Computed values

HSE06 hybrid DFT gives a V_N–Cl pair near the SiO2/GaN(1-100) heterointerface (distance from interface 1 into the GaN: 0.5 Å) (remark: one site in one model; its depth differs with its charge; this method missed its lab check) a 69Ga isotropic hyperfine interaction at the main spin-bearing atom, charge state +1 of 851.2 MHz.